Computed values

LAK on r²SCAN geometries predicts that an O atom (bonded to 3 In and 1 Ga; to 2 In and 1 Ga without the defect; 2.56 Å from the defect) at an O vacancy holding one H (charge +1; as H on metal; the missing O was bonded to 3 In and 1 Ga; nearest metals Ga at 2.0 Å, In at 2.1 Å, In at 2.2 Å, In at 2.4 Å and In at 3.6 Å) in amorphous In-Ga oxide (In:Ga = 3:1) (remark: such values missed their lab check; a learned potential made the glass) has a nuclear quadrupole coupling constant C_Q of ¹⁷O of 2.66 MHz.
PBEsol ΔSCF on r²SCAN+rVV10 geometries gives a C atom (in C12H10Co2O6; bonded to 3 C and Co) of reacted dicobalt hexacarbonyl tert-butylacetylene (rearranged) on HfO2(-111) (monoclinic, clean surface) (areal coverage of 0.76 per square nanometer) (remark: its lab check passed, but had no case like this; other products may be lower; less sure, as electrons probably drifted into a level that the hole pulls down) an EB(C 1s) (adsorbate-free surface E_vac = 0, calibrated to one experimental line) of 290.54 eV.
optB88-vdW//rev-vdW-DF2 gives MoI4* + SiH3* → MoI3* + SiH3I* on Mo/Si-terminated t-MoSi2(110) (remark: this method puts whole depositions too far uphill) a reaction energy relative to isolated adsorbed species, without coadsorbate interactions of 0.31 eV.
ωB97M-V/SMD//B3LYP-D4 gives the initial intermediate of water attack, assisted by H3PO4, on the Si-Ge bond in SiH(OH)2-GeH3, a cluster model for SiGe, in aqueous solution (3 further explicit waters, etchant at 1 mol/L, associative path; at this point: adduct) a Si-Ge WBO (bond to leaving group) of 0.86, a net atomic charge of the silicon centre from intrinsic atomic orbitals of 1.29 e and a partial charge on the leaving germanium from intrinsic atomic orbital analysis of 0.10 e.
r²SCAN with HSE06 band edges gives interstitial Cr in HfZrO4 in P21 (an ordered alloy) (remark: a lower state may be missing; a further charge may be stable) a highest stable charge state of 5 e and a lowest charge state that is stable of -2 e.
r²SCAN+rVV10//rev-vdW-DF2 gives the reaction N2H4* → 2 NH2* on Ru(10-15) precovered with 2.4 Me-amd per nm² (1.69 nm² cell, Me-amd: N,N'-dimethylacetamidinate) (remark: the same calculation in rev-vdW-DF2 missed its lab check on clean surfaces' barriers; the clean surface's cell may differ in width) a transition-state destabilisation relative to the clean surface, both energies referenced to the gas (positive = less stable) of 0.67 eV.
HSE06 at r²SCAN's lattice gives a complex of an O self-interstitial and a Mo-on-In substitution (O_i–Mo_In) in bixbyite In2O3 (charge 0, C1 symmetry, local vibrational mode: the highest of 6) (remark: its lab check passed, but had no case like this) a harm. freq. of 831 1/cm.
HSE06 on r²SCAN geometries gives an In atom (bonded to 5 O; 3.54 Å from the defect) at an O vacancy (charge +2; the missing O was bonded to 1 In, 1 Ga and 2 Zn; nearest metals Zn at 1.9 Å, Ga at 2.0 Å, Zn at 2.4 Å, In at 2.5 Å and Ga at 3.2 Å) in am-InGaZnO4 (remark: such values missed their lab check, which had only other elements; a learned potential made the glass) a ¹¹⁵In C_Q of -191 MHz.
binary-encounter-Bethe (BEB) theory on G0W0 levels//ωB97X-D3(BJ) gives gaseous Cr(OH)2 (name: dihydroxochromium) (remark: not checked against measurements) a total electron impact ionisation cross-section at 10 eV of 0.0767 Å², a total electron impact ionisation cross-section at 12 eV of 0.382 Å², a total electron impact ionisation cross-section at 15 eV of 1.39 Å², a total electron impact ionisation cross-section at 20 eV of 3.06 Å², a total electron impact ionisation cross-section at 30 eV of 5.35 Å² and a total electron impact ionisation cross-section at 50 eV of 7.49 Å².
r²SCAN+rVV10//rev-vdW-DF2 predicts that SiH2I2 on NbSi2(10-12) with Si termination and an Br precoverage of 6.5 per nm² (slab cell with a surface area of 1.53 nm²) (remark: the same calculation in rev-vdW-DF2 missed its lab check on clean surfaces; the surface itself rearranges) has an Ead (negative = bound) of -0.49 eV.
CCSD(T)//ωB97X-D3(BJ) gives the gas-phase dissociation NiCl2(SMe2) → NiCl(SMe2) + Cl (remark: not checked against measurements) an energy required to break the bond at T = 0 K of 3.07 eV.
ωB97M-V/SMD//B3LYP-D4 predicts that the intermediate in the aqueous cleavage of the Ge-Ge bond of GeH(GeH3)2-GeH3 (a cluster model of germanium) by HF2⁻ with NH4⁺ (3 further explicit waters, etchant at 1 mol/L, its parts already together, direct path with no adduct; at this point: with the bond broken and a new group on the center) has a Ge(central)–Ge(leaving) Wiberg index of 0.12, a net atomic charge of the germanium centre from intrinsic atomic orbitals of 0.46 e, a partial charge on the leaving germanium from intrinsic atomic orbital analysis of -0.25 e and a Wiberg bond index of the newly formed Ge–F bond of 0.37.
HSE06 on r²SCAN geometries predicts that an O atom (bonded to 2 In, 1 Ga and 1 Zn; to 3 In without the defect; 2.45 Å from the defect) at interstitial H (charge -1; as H on metal; nearest metals In at 1.8 Å, In at 1.9 Å, Zn at 2.7 Å, Zn at 3.0 Å and In at 3.2 Å) in amorphous In-Ga-Zn oxide (In:Ga:Zn = 2:1:1) (remark: such values missed their lab check; a learned potential made the glass; usually not the lowest form at this charge) has a nuclear quadrupole coupling constant C_Q of ¹⁷O of 3.35 MHz.
ωB97M-V/SMD//B3LYP-D4 with no outer waters and a literature proton hydration energy predicts that the dissociation of [Ca(C2H7O7P2)(H2O)5]⁺ into [Ca(C2H6O7P2)(H2O)5] and H⁺ in aqueous solution (ligand, in any protonation state: 1-hydroxyethane-1,1-diphosphonate) (remark: this method missed its lab check; the method's mean absolute error on like measurements is 4.1 log units) has a pKa value at 25 °C of -1.4 and a ΔrG° at 25 °C of -8.0 kJ/mol.
RPBE on r²SCAN geometries predicts that the recoil ejection of Cl from the surface of initially bare Si(100), with buckled dimers (p(2×2)), then modified (added Cl: 10.2 per nm²) (kick along the outward normal to the Cl atom, which has 1 Cl-Si bond to the surface and is outermost, 1.18 nm² cell at 0 K) (remark: the same calculation in r2SCAN missed its lab check on differences between elements' cohesive energies) has a frozen-geometry removal energy E_rem of neutral Cl of 3.96 eV.
DFT (r2SCAN) gives an O atom (bonded to 2 Ga; 3.53 Å from the defect) at an O vacancy holding one H (charge +1; as H on metal; the missing O was bonded to 2 In and 1 Ga; nearest metals Ga at 1.7 Å, In at 2.1 Å, In at 2.3 Å, Ga at 3.4 Å and Ga at 3.5 Å) in amorphous InGaO_x (In/Ga = 1/2) (remark: such values missed their lab check; a learned potential made the glass; the sign means little, as η is near 1) a nuclear quadrupole coupling constant C_Q of ¹⁷O of -5.06 MHz and a ηQ of 0.95.
ωB97M-V/SMD//B3LYP-D4 predicts that the fourth transition state in the aqueous cleavage of the Si-N bond of Si(NHSiH3)F2-NHSiH3 (a cluster model of silicon nitride) by HF with HCl (3 further explicit waters, etchant at 1 mol/L, its parts already together, associative path; at this point: H transfer) has a Si-N WBO (bond to leaving group) of 0.44, a net atomic charge of the silicon centre from intrinsic atomic orbitals of 1.91 e and a partial charge on the leaving nitrogen from intrinsic atomic orbital analysis of -0.94 e.
TASK on r²SCAN geometries predicts that Se-doped InAlP2 (P4̅m2), 6.25% Se_P, 1.4×10²¹ cm⁻³ (neutral dopants arranged periodically in an ordered alloy, fixed undoped r2SCAN cell, without spin-orbit interaction) (remark: not checked against measurements; the sampled k-points may miss some valleys) has a Fermi level position above the CBM (pristine host, same electron density, compensating jellium) of 0.306 eV.
r²SCAN-D4//ωB97X-D3(BJ) gives the gas-phase dissociative electron attachment e⁻ + Cu(acac)(NMe3) → Cu(NMe3)⁻ (as loosely held pieces) + acac (acac: acetylacetonato) (remark: not checked against measurements) a 0 K thermochemical limit for the reaction of 3.49 eV.
r²SCAN on HSE06 geometries predicts that an Ir-on-Ge substitution (Ir_Ge) in rutile GeO2 (charge +1, spin 1, about D2h symmetry, nucleus: O with 3 Ge at 1.88 to 1.90 Å, 3.92 Å from the atom with the most spin, mean of 8 alike) has a ¹⁷O NQCC of 7.79 MHz and a Voronoi atomic spin population ρ of 0.007 electrons.
PW6B95-D3(BJ)//ωB97X-D3(BJ) gives the gas-phase addition MoO2(acac)2 + CH3OH → MoO(CH3O)(acac)2(OH) (acac: acetylacetonate) (remark: not checked against measurements; part of the path wasn't followed, so the barrier may be higher) a 298 K activation enthalpy for the singlet channel measured from the separated-reactant asymptote of 95.4 kJ/mol.
PBEsol ΔSCF on r²SCAN+rVV10 geometries gives a C atom (in CH3Al; bonded to 3 H and Al) of the adsorbed product of the step AlMe2* → AlMe* + Me* (earlier: AlMe3 monomer dissociates at its bond to Me) on pristine anatase TiO2(101) (areal coverage of 0.86 per square nanometer) (remark: its lab check passed, but had no case like this; the product may have lower forms) an EB(C 1s) (adsorbate-free surface E_vac = 0, calibrated to one experimental line) of 288.99 eV.
CCSD(T) with measured sublimation enthalpies gives the reaction 3 MoO2Br2(g) + 8 CH3OH(g) → Mo(s) + 2 MoOBr3(g) + 8 HCHO(g) + 4 H2(g) + 4 H2O(g) a heat of reaction at 298 K (ΔH) of 6.89 eV.
ωB97M-V//r²SCAN+rVV10 with a CCSD(T) cluster correction predicts that the etch step H(g) → H (on its neighbour C), with the surface's C-C parted (the first reaction of H• near the C-C back bond of (*C)2(*CH)CH) on H-terminated diamond(100)-(2×1) with one H per dimer atom (1.01 nm² slab cell) (remark: not checked against measurements) has an E_ads before reaction (negative = bound) of 0.00 eV and an energy of the product relative to the separated reactants of 0.80 eV.
DD-RSH-CAM predicts that interstitial Ag in BN in F-43m (remark: a lower state may be missing; not converged with the cell's size; less sure for a partly filled d or f shell; this method missed its lab check) has a (3+/2+) triple donor level above the valence band of 0.43 eV and a (3+/2+) triple donor level below the conduction band of 6.11 eV.
RPBE + transition-state theory with a kT/h prefactor gives an O vacancy near the interface of SiO2 on the polar faces of 4H-SiC (5.6 Å into the amorphous SiO2 from interface 2, the C face, (000-1), of 4H-SiC against SiO2, total charge 0, reaction: Si-Si + H2 → Si-H + H-Si) (remark: one path at one site in one model; not checked against measurements) a log10 of the ZPE-corrected forward rate constant in s⁻¹ at 125 °C of -21.4, a log10 of the ZPE-corrected forward rate constant in s⁻¹ at 400 °C of -7.1, a decadic logarithm of the ZPVE-corrected rate constant of the reverse reaction in s⁻¹ at 125 °C of -19.5 and a decadic logarithm of the ZPVE-corrected rate constant of the reverse reaction in s⁻¹ at 400 °C of -6.0.
DFT (r2SCAN) gives Cl-doped ZnSe (F-43m, 3.4×10²⁰ cm⁻³, 1.56% of Se sites substituted) (neutral dopants in a periodic supercell, undoped r2SCAN lattice parameters, without SOC) (remark: not checked against measurements) a free electrons per dopant of 1.
PBEsol ΔSCF on HSE06 geometries gives a Zn atom (bonded to 3 O at 1.99 to 2.12 Å and 1 Zn at 2.48 Å; 2.0 Å from the defect's centre; 7.3 Å into the amorphous In3GaZn2O8 from the other interface) at an O vacancy (charge 0; 6.8 Å into the amorphous In3GaZn2O8 from the interface) in a stack of all-amorphous Al2O3-on-In3GaZn2O8 stack (remark: atoms' shifts narrowly missed their lab check; one small model of the interface; includes a wider rearrangement of the stack; atoms move off their sites) a Zn 2p binding energy shift with respect to the same atom without the defect of -0.45 eV, a Zn 2p ΔBE, initial-state part (with defect minus without, same atom) of 0.34 eV and a final-state contribution to the Zn 2p core-level shift relative to the same atom without the defect of -0.79 eV.
DFT (PBEsol) gives wurtzite GaN with Sr on 25% of the cation sites and Si on 25% of the cation sites (stress-free, one quasi-random Ga24Sr12Si12N48 cell, single domain) (remark: the same calculation in r2SCAN+rVV10 missed its lab check) a d31 piezoelectric coefficient of -2.0 pm/V and a d15 piezoelectric coefficient of -3.6 pm/V.
rev-vdW-DF2 predicts that an ordered monolayer of the carboxylic acid C19H38O2 (R-COOH → RCOO* + H*, R = octadecyl, H* on a surface anion) on bare tetragonal SrTiO3(001), TiO2-ended (grafting density 3.3 molecules/nm², 1 per simulation cell) has a n(gauche) for the tail bonds of 0 per cell, a mean molecule–substrate bond count of 2 per molecule and an average adsorbate–substrate bond length d(O–Ti) of 2.05 Å.
DFT (r2SCAN) predicts that W on Hf's site near the interface of monoclinic HfO2(001) on amorphous SiO2 (depth 1.1 Å into m-HfO2 measured from interface 2, 7 O neighbours) (remark: one site in one model; the same calculation in HSE06 missed its lab check) has a defect effective U parameter centered on charge state +1 of 0.60 eV and a defect effective U parameter centered on charge state 0 of 1.33 eV.
DFT (r2SCAN) predicts that B at an interstitial site (B_i) in Ni2Al3 in P-3m1 (alternative low site, B in a 3 Ni + 4 Al environment, host Al displaced, 1.22 Å from the nearest perfect-lattice Al site) (remark: not checked against measurements; the lowest interstitial has a host atom off its site, which may take a high barrier to reach) has a ZPE-uncorrected site energy measured from the r2SCAN-preferred boron site (coordination of 8 Al and 3 Ni, host nickel displaced off the lattice sites) of 0.14 eV.